Calculated properties

Within HSE06, a fluorine-on-oxygen substitution next to a gallium vacancy defect in beta-gallium oxide (4 O around the Ga site (mean 1.84 Å) and 3 Ga around the O site (mean 1.91 Å), M = 2 μ_B for charge 0, 1 μ_B for charge -1) (remark: such values missed their lab check) is found to have a reorganisation energy λ for q = 0, starting at the q = -1 equilibrium geometry of 1.02 eV, a Huang–Rhys factor in charge state 0, starting from the geometry of charge state -1 of 24, a 1D effective phonon energy ħΩ, charge 0, 0/-1 CCD of 35 meV, a reorganisation energy λ for q = -1, starting at the q = 0 equilibrium geometry of 1.51 eV, a Huang–Rhys factor in charge state -1, starting from the geometry of charge state 0 of 36 and a 1D effective phonon energy ħΩ, charge -1, 0/-1 CCD of 38 meV.
Within r2SCAN, silicon on the carbon site next to a fluorine interstitial defect in 4H-silicon carbide (h configuration on the C sublattice, M(q = 0) = 1 μ_B, M(q = -1) = 0 μ_B) (remark: one charge is never the lowest (negative U); such values missed their lab check) is found to have a reorganisation energy λ for q = 0, starting at the q = -1 equilibrium geometry of 0.47 eV, a Huang–Rhys factor in charge state 0, starting from the geometry of charge state -1 of 9.7, a 1D effective phonon energy ħΩ, charge 0, 0/-1 CCD of 42 meV, a reorganisation energy λ for q = -1, starting at the q = 0 equilibrium geometry of 0.64 eV, a Huang–Rhys factor in charge state -1, starting from the geometry of charge state 0 of 12 and a 1D effective phonon energy ħΩ, charge -1, 0/-1 CCD of 51 meV.
Within DD-r²SCAN, an iron-on-zirconium substitution in m-zirconia (μ_tot(q = +2) = 6 μB, μ_tot(q = +1) = 5 μB) (remark: from an extrapolated curve; such values missed their lab check) is found to have a reorganisation energy λ for q = +2, starting at the q = +1 equilibrium geometry of 1.14 eV and a Huang–Rhys factor in charge state +2, starting from the geometry of charge state +1 of 28.
Within r2SCAN, a cobalt-on-aluminum substitution in wurtzite aluminum nitride (μ_tot(q = +1) = 5 μB, μ_tot(q = 0) = 4 μB) (remark: such values missed their lab check) is found to have a reorganisation energy λ for q = +1, starting at the q = 0 equilibrium geometry of 0.49 eV, a Huang–Rhys factor in charge state +1, starting from the geometry of charge state 0 of 5.5, a 1D effective phonon energy ħΩ, charge +1, +1/0 CCD of 77 meV, a reorganisation energy λ for q = 0, starting at the q = +1 equilibrium geometry of 0.51 eV, a Huang–Rhys factor in charge state 0, starting from the geometry of charge state +1 of 5.7 and a 1D effective phonon energy ħΩ, charge 0, +1/0 CCD of 80 meV.
An oxygen divacancy in HZO (Pc) (on the O site with 2 Hf + 1 Zr neighbours at a mean 2.11 Å and the O site with 2 Hf + 2 Zr neighbours at a mean 2.19 Å, net spin 0 μB at charge +2 and 1 μB at charge +1) was studied in HSE06 (remark: such values missed their lab check), where its reorganisation energy λ for q = +2, starting at the q = +1 equilibrium geometry equals 1.19 eV, its Huang–Rhys factor in charge state +2, starting from the geometry of charge state +1 equals 41, its 1D effective phonon energy ħΩ, charge +2, +2/+1 CCD equals 24 meV, its reorganisation energy λ for q = +1, starting at the q = +2 equilibrium geometry equals 1.19 eV, its Huang–Rhys factor in charge state +1, starting from the geometry of charge state +2 equals 41 and its 1D effective phonon energy ħΩ, charge +1, +2/+1 CCD equals 24 meV.
Within HISS, a boron interstitial defect in quartz (silica) (P3221) (μ_tot(q = +3) = 0 μB, μ_tot(q = +2) = 1 μB) (remark: one charge is never the lowest (negative U); an unsure charge correction; such values missed their lab check) is found to have a reorganisation energy λ for q = +3, starting at the q = +2 equilibrium geometry of 3.80 eV.
A carbon-on-silicon substitution next to a hafnium-on-silicon substitution in beta-silicon nitride (μ_tot(q = 0) = 0 μB, μ_tot(q = -1) = 1 μB) was studied in DD-r²SCAN (remark: such values missed their lab check), where its reorganisation energy λ for q = 0, starting at the q = -1 equilibrium geometry equals 1.10 eV, its Huang–Rhys factor in charge state 0, starting from the geometry of charge state -1 equals 18, its 1D effective phonon energy ħΩ, charge 0, 0/-1 CCD equals 53 meV, its reorganisation energy λ for q = -1, starting at the q = 0 equilibrium geometry equals 0.84 eV, its Huang–Rhys factor in charge state -1, starting from the geometry of charge state 0 equals 15 and its 1D effective phonon energy ħΩ, charge -1, 0/-1 CCD equals 47 meV.
Vanadium (V, which isn't a vacancy) on Si's site in Si2N2O (Cmc21) (net spin 0 μB at charge +1 and 1 μB at charge 0) was studied in DD-r²SCAN (remark: such values missed their lab check), where its reorganisation energy λ for q = +1, starting at the q = 0 equilibrium geometry equals 0.96 eV, its Huang–Rhys factor in charge state +1, starting from the geometry of charge state 0 equals 14, its 1D effective phonon energy ħΩ, charge +1, +1/0 CCD equals 59 meV, its reorganisation energy λ for q = 0, starting at the q = +1 equilibrium geometry equals 0.98 eV, its Huang–Rhys factor in charge state 0, starting from the geometry of charge state +1 equals 15 and its 1D effective phonon energy ħΩ, charge 0, +1/0 CCD equals 58 meV.
A scandium-on-hafnium substitution next to an oxygen vacancy defect in monoclinic hafnium oxide (P21/c) (3-fold Hf-coordinated O site, mean distance 2.08 Å, total magnetic moment 0 μB for q = +1 and 1 μB for q = 0, metastable configuration for q = 0) was studied in HISS (remark: such values missed their lab check), where its reorganisation energy λ for q = +1, starting at the q = 0 equilibrium geometry equals 1.38 eV, its Huang–Rhys factor in charge state +1, starting from the geometry of charge state 0 equals 41, its 1D effective phonon energy ħΩ, charge +1, +1/0 CCD equals 29 meV, its reorganisation energy λ for q = 0, starting at the q = +1 equilibrium geometry equals 1.35 eV, its Huang–Rhys factor in charge state 0, starting from the geometry of charge state +1 equals 39 and its 1D effective phonon energy ħΩ, charge 0, +1/0 CCD equals 30 meV.
Within DD-r²SCAN, Cl on O's site in cubic Y2O3 (Ia-3) (net spin 0 μB at charge +1 and 1 μB at charge 0) (remark: from an extrapolated curve; such values missed their lab check) is found to have a reorganisation energy λ for q = 0, starting at the q = +1 equilibrium geometry of 1.32 eV and a Huang–Rhys factor in charge state 0, starting from the geometry of charge state +1 of 33.
A tungsten interstitial defect in ZB gallium arsenide (μ_tot(q = +2) = 2 μB, μ_tot(q = +1) = 1 μB) was studied in DD-r²SCAN (remark: such values missed their lab check), where its reorganisation energy λ for q = +2, starting at the q = +1 equilibrium geometry equals 0.17 eV, its Huang–Rhys factor in charge state +2, starting from the geometry of charge state +1 equals 14, its 1D effective phonon energy ħΩ, charge +2, +2/+1 CCD equals 12 meV, its reorganisation energy λ for q = +1, starting at the q = +2 equilibrium geometry equals 0.17 eV, its Huang–Rhys factor in charge state +1, starting from the geometry of charge state +2 equals 12 and its 1D effective phonon energy ħΩ, charge +1, +2/+1 CCD equals 13 meV.
A nitrogen-on-antimony substitution in zinc-blende aluminum antimonide was studied in HSE06 (remark: unreliable, as a larger cell changes the relaxation energy greatly), where its lattice reorganization energy λ (h⁺ capture, initial q = -1) equals 0.08 eV.